First-principles data

PET-OMat-S (machine-learned potential) predicts that indium(I) chloride [P63/mmc] has a lowest optical phonon at the zone centre (negative if imaginary) of -54.94 cm⁻¹.
r2SCAN meta-GGA gives Hf3TiC4 [Pmmm] a formation energy of -1.08 eV per atom.
rev-vdW-DF2 gives Sn4CGe3 [P-4m2] a density of states within about 0.2 eV of the Fermi level of 0.160 states/eV per atom.
DFT (PBEsol) gives RbKP2F8 [C2] a volume of 17.6 Å³ per atom.
PET-OMat-S (machine-learned potential) gives TlCu3S2 [C2/m] a highest zone-centre vibration of the computed cell of 317.0 cm⁻¹.
PET-OMAD-S (machine-learned potential) predicts that L12 titanium trialuminide [Pm-3m] (+0.5% uniaxial strain along [110]) (remark: without LO-TO splitting) has a highest zone-center phonon of 337 cm⁻¹.
r2SCAN meta-GGA predicts that SrMg2Sn2 [I4/mmm] (+2.4% uniaxial strain along [110]) has a lowest optical phonon at the zone centre (negative if imaginary) of 44.06 cm⁻¹.
SCAN+rVV10 gives Tl3NbO4 [Imm2] a calculated smallest direct gap of 3.019 eV.
SOGGA predicts that Hg2ZnSe3 [P3m1] (at 4 GPa) has a volume of 24.8 Å³ per atom.
PET-MAD-S 1.6+D3(BJ) (machine-learned potential) predicts that BeHgS2 [I-42d] has a bulk modulus of 78 GPa.
SevenNet-l3i5 (machine-learned potential) gives GaAl3As3Sb [Cm] a lowest optical phonon at the zone centre (negative if imaginary) of 61.39 cm⁻¹.
WC predicts that Nb4GePN2 [P-6m2] has a formation energy of -0.94 eV per atom.
B3PW91 gives Be3Zn3Se5Te [P3m1] a calculated band gap of 2.19 eV.
DFT (PBEsol) predicts that Zr2InN MAX phase (+1% biaxial strain in the (11-20) plane) has a lowest optical phonon at the zone centre (negative if imaginary) of 63.57 cm⁻¹.
TM gives TaTi2Ru [P4/mmm] (on the lattice of ZrTi2Ru) a density of states within about 0.2 eV of the Fermi level of 0.938 states/eV per atom and a mean Fermi velocity of 3.403 10⁵ m/s.
PET-OMat-S (machine-learned potential) gives Pb5ZnS5Te [Cm] a bulk modulus of 28 GPa.